Relaxed structures from a DFT study of the reaction Hf-N + HCl → Hf-Cl + H-N of one molecule with one Hf-N bond in amorphous Hf2Si2O5N2

They can include metastable forms, forms that only their symmetry keeps from distorting, and reference structures, such as a clean host or a free molecule. Many lattices were held, and may come from another functional. Learned potentials proposed many of the starting structures, and made any amorphous part.

A cell of the film with the gas or its products, at a minimum along the reaction's path (1 Cl, 1 H, 20 Hf, 20 N, 50 O and 20 Si atoms), relaxed in r2SCAN+rVV10:
112
Lattice="11.173 -0.1768 -0.0694 -0.1798 10.9036 -0.0753 -0.0705 -0.0753 11.4822" pbc="T T T"
O 7.744 0.911 0.047
O 3.413 8.732 0.342
O 9.697 6.205 0.432
O 4.881 5.03 0.467
N 5.793 7.551 0.543
Hf 9.857 8.299 0.662
O 4.273 0.303 1.02
N 6.603 3.277 1.033
O 0.739 4.653 1.008
O 10.449 10.187 0.955
Hf 3.852 6.718 1.131
Si 7.544 1.93 1.344
O 6.933 9.916 1.483
O 1.454 1.458 1.594
Si 6.705 8.297 1.717
O 9.092 2.165 1.824
O 0.07 7.626 2.035
O 8.268 7.809 1.996
Si 0.499 0.208 2.052
O 3.197 4.935 2.185
Hf 1.861 3.465 2.346
Hf 10.544 5.454 2.315
Hf 5.044 3.954 2.43
O 3.638 2.431 2.53
O 6.758 1.314 2.647
Hf 3.26 0.47 2.727
O 8.708 5.309 2.759
N 1.36 10.09 2.827
O 5.86 5.72 2.88
N 3.23 7.564 2.942
Si 9.943 2.151 3.191
O 10.887 0.737 3.273
N 10.94 3.522 3.262
N 6.187 8.306 3.35
Hf 7.456 6.521 3.647
Hf 1.357 8.074 3.582
Si 4.505 8.284 3.747
N 4.356 10.047 3.668
Hf 6.398 10.64 3.693
O 9.019 1.665 4.413
O 5.249 3.643 4.405
O 2.136 3.724 4.365
N 0.099 6.401 4.522
O 10.726 8.762 4.6
N 2.633 0.919 4.869
O 7.925 10.25 4.864
Hf 0.591 10.738 4.915
Cl 8.674 3.987 5.337
O 8.743 6.989 5.284
O 1.979 9.251 5.334
Si 2.25 2.46 5.409
Hf 0.089 4.399 5.405
Si 10.323 7.404 5.417
O 4.377 7.957 5.358
O 5.691 0.806 5.513
H 7.453 5.275 5.467
Si 8.919 0.575 5.633
Si 5.524 4.426 5.744
N 6.588 5.821 5.657
Hf 3.776 10.2 5.661
O 0.714 2.517 5.964
N 10.417 0.135 6.282
O 4.298 5.388 6.391
O 3.207 3.003 6.608
O 7.988 1.349 6.719
O 1.71 5.24 6.651
Si 6.375 1.589 6.811
O 5.464 9.438 6.827
N 5.951 3.292 6.966
Hf 5.617 7.388 6.972
Si 3.097 4.537 7.08
N 10.329 4.777 7.222
Hf 8.519 5.888 7.249
N 10.335 7.452 7.196
O 3.528 0.046 7.585
O 7.575 7.824 7.849
Si 10.738 0.37 7.926
Hf 0.644 6.231 8.079
O 6.003 0.934 8.252
O 6.25 5.737 8.345
O 1.119 0.146 8.37
O 8.01 4.011 8.412
Si 6.364 4.074 8.447
O 10.606 1.827 8.559
O 1.954 7.659 8.591
Hf 4.954 10.136 8.613
O 3.259 4.586 8.669
O 9.572 10.295 8.672
O 4.972 7.936 8.832
Hf 9.362 8.407 8.846
Si 2.605 0.471 8.879
Hf 10.046 3.598 8.915
O 3.063 1.969 9.275
O 8.963 6.276 9.41
N 0.46 4.974 9.686
Si 3.627 3.415 9.759
N 5.407 3.556 9.815
N 3.023 10.231 9.912
Hf 6.449 7.457 10.157
O 10.913 8.187 10.356
Hf 1.822 8.272 10.389
N 5.628 9.879 10.568
O 9.209 3.813 10.747
N 8.082 8.805 10.734
Si 8.808 5.346 10.783
O 7.149 5.43 10.909
O 2.623 3.76 11.009
Si 1.454 4.986 11.054
Si 6.053 4.196 11.286
N 2.207 6.479 11.294
Si 4.051 10.031 11.289
Si 7.116 10.171 11.329

A cell of the film after the reaction (1 Cl, 1 H, 20 Hf, 20 N, 50 O and 20 Si atoms), relaxed in r2SCAN+rVV10:
112
Lattice="11.4538 0.45 -0.1206 0.4542 11.0337 -0.2322 -0.1188 -0.2239 11.1051" pbc="T T T"
N 7.429 10.031 -0.274
O 10.322 7.344 -0.16
Si 10.387 0.849 -0.069
O 1.781 6.747 -0.072
O 0.941 2.559 -0.043
N 7.664 6.63 -0.039
N 4.452 6.908 0.172
Si 7.662 4.955 0.522
Hf 3.01 8.331 0.636
O 9.462 1.929 0.75
Si 6.051 6.796 0.755
Hf 10.847 3.877 0.9
Hf 2.207 1 0.963
O 0.65 8.652 0.976
O 0.189 0.247 1.088
O 4.182 1.308 1.248
Si 7.283 9.412 1.312
O 2.94 4.239 1.394
O 8.867 4.421 1.499
N 6.27 5.235 1.455
O 11.604 5.484 1.513
O 6.415 8.095 1.661
O 6.148 10.546 1.705
Hf 11.329 7.415 1.808
N 2.744 10.228 1.801
O 8.693 9.38 2.049
O 6.617 2.6 2.088
Hf 8.566 2.256 2.632
Hf 0.7 10.01 2.558
O 1.746 2.193 2.652
O 1.711 7.06 2.738
Si 2.771 3.504 2.814
Hf 5.425 1.146 2.996
O 10.527 3.372 3.01
O 4.132 8.426 3.004
Hf 5.975 4.275 3.221
O 10.928 9.062 3.175
O 4.285 2.99 3.28
Si 3.533 9.956 3.259
O 7.485 0.704 3.442
N 10.267 0.785 3.552
O 4.956 5.89 3.812
O 10.881 6.544 3.796
Hf 9.298 10.165 3.801
N 7.972 3.83 4.018
N 4.079 0.082 4.237
N 2.193 4.395 4.152
Hf 9.753 4.907 4.16
Si 4.495 7.363 4.261
N 2.115 9.99 4.365
Hf 11.423 2.188 4.479
Hf 1.441 6.29 4.516
O 8.07 8.952 4.748
O 5.672 8.028 5.101
N 3.09 7.396 5.201
O 5.9 3.195 5.287
O 1.903 2.176 5.637
N 10.521 3.713 5.557
Si 2.345 3.802 5.716
Si 2.299 8.813 5.683
Si 6.913 8.708 5.825
O 10.283 9.974 5.85
Hf 2.994 0.404 5.908
O 8.446 5.471 6.007
O 0.863 7.941 5.957
Cl 8.002 1.079 6.053
Hf 7.786 3.561 6.106
O 10.876 1.541 6.512
O 3.728 3.893 6.543
O 1.475 4.976 6.496
O 6.436 10.096 6.468
Si 5.025 2.971 6.65
O 10.004 7.388 6.609
Si 10.919 8.689 6.62
O 4.505 1.419 6.817
N 2.891 9.841 6.894
O 7.414 7.678 6.995
Si 8.652 6.654 7.141
Si 10.845 3.217 7.219
Hf 9.888 0.239 7.774
N 6.269 3.102 7.784
O 11.022 4.778 7.823
N 9.147 3.147 7.916
Hf 6.186 0.517 7.993
Si 0.967 5.11 8.12
O 11.169 9.445 8.069
O 0.793 2.315 8.2
H 8.765 2.299 8.353
O 0.581 6.633 8.462
N 8.514 11 8.505
N 8.727 5.921 8.671
O 5.273 10.506 8.762
Hf 3.313 9.921 8.94
O 2.109 4.601 9.11
Si 8.883 4.301 9.218
O 8.882 8.372 9.258
N 10.801 1.075 9.488
Si 6.026 3.201 9.527
Si 0.824 1.518 9.6
Si 8.604 9.896 9.788
N 2.227 0.618 9.923
O 5.852 1.583 9.895
O 2.002 8.772 9.914
O 4.713 3.988 9.986
Hf 0.251 7.805 10.019
Si 8.784 6.95 10.067
N 7.501 3.8 10.154
O 10.077 4.286 10.278
O 10.042 10.17 10.616
Hf 3.151 5.008 10.799
O 4.215 9.493 10.799
Hf 5.586 10.974 10.772

A cell of the film after the gas was taken out (20 Hf, 20 N, 50 O and 20 Si atoms), relaxed in r2SCAN+rVV10:
110
Lattice="11.4538 0.45 -0.1206 0.4542 11.0337 -0.2322 -0.1188 -0.2239 11.1051" pbc="T T T"
N 7.432 10.042 -0.267
O 1.823 6.744 -0.074
O 10.388 7.272 -0.139
Hf 5.271 0.207 -0.033
Si 10.415 0.802 -0.029
O 0.995 2.592 -0.028
N 7.703 6.593 -0.005
N 4.493 6.948 0.168
Si 7.63 4.899 0.469
Hf 3.02 8.343 0.626
O 9.464 1.892 0.747
Hf 10.787 3.782 0.789
Si 6.091 6.819 0.762
Hf 2.252 0.978 0.995
O 0.65 8.624 1.008
O 0.209 0.245 1.137
O 4.2 1.312 1.342
Si 7.317 9.461 1.333
O 2.91 4.3 1.382
O 8.818 4.305 1.436
N 6.25 5.22 1.437
O 6.45 8.135 1.657
O 11.109 5.42 1.827
N 2.745 10.196 1.841
O 6.278 10.656 1.793
Hf 11.297 7.449 1.902
O 8.736 9.467 2.052
O 6.655 2.555 2.164
O 1.831 2.194 2.64
Hf 0.696 9.997 2.589
Hf 8.579 2.191 2.671
Si 2.793 3.541 2.799
O 1.66 6.953 2.778
O 10.578 3.148 2.86
O 4.158 8.435 3.114
Hf 5.457 1.208 3.176
Hf 6.033 4.348 3.245
O 10.922 9.042 3.217
O 4.321 3.096 3.295
Si 3.524 9.957 3.311
N 10.252 0.721 3.578
Hf 9.933 4.868 3.685
O 7.535 0.767 3.804
N 8.07 3.951 3.925
Hf 9.271 10.131 3.879
O 5.11 5.985 3.982
O 10.856 6.629 3.997
N 2.164 4.418 4.13
N 4.036 0.113 4.28
Si 4.506 7.428 4.419
N 2.081 10.009 4.396
Hf 11.401 2.137 4.493
Hf 1.399 6.295 4.62
O 8.044 8.753 4.643
O 6.095 2.835 5.169
N 3.03 7.43 5.269
O 5.541 8.246 5.337
N 10.39 3.716 5.409
O 1.887 2.218 5.654
Si 2.433 3.807 5.674
Si 2.221 8.85 5.737
Si 6.969 8.786 5.834
Hf 2.919 0.429 5.937
O 10.07 10.096 5.938
Hf 8.027 3.59 6.013
O 0.742 8.059 5.983
O 8.114 5.495 6.19
O 3.918 3.838 6.311
O 6.793 10.331 6.303
O 10.871 1.526 6.415
Si 5.15 2.827 6.517
O 1.64 4.99 6.522
O 9.919 7.451 6.678
Si 10.781 8.801 6.664
O 4.467 1.358 6.838
N 2.841 9.876 6.938
Si 10.815 3.268 7.135
O 7.401 7.83 7.096
Si 8.563 6.695 7.216
N 6.33 2.937 7.718
O 11.075 4.826 7.674
N 9.198 3.004 7.783
Hf 9.851 0.461 7.887
Hf 6.176 0.528 8.046
Si 1.01 5.127 8.105
O 11.108 9.535 8.105
O 0.732 2.299 8.18
O 0.622 6.648 8.472
N 8.504 11.008 8.527
N 8.761 5.866 8.697
O 5.316 10.454 8.772
Hf 3.325 9.949 8.961
Si 8.864 4.146 9.085
O 2.095 4.574 9.137
O 8.925 8.329 9.326
Si 6.019 3.182 9.448
N 10.867 1.064 9.568
Si 0.858 1.554 9.604
Si 8.61 9.874 9.787
N 2.272 0.663 9.927
O 5.796 1.598 9.932
O 4.729 4.028 9.882
O 2.002 8.797 9.939
Hf 0.239 7.814 10.017
N 7.483 3.768 10.091
Si 8.842 6.873 10.094
O 10.08 4.152 10.161
O 10.056 10.141 10.629
Hf 3.195 5.031 10.779
O 4.205 9.569 10.857
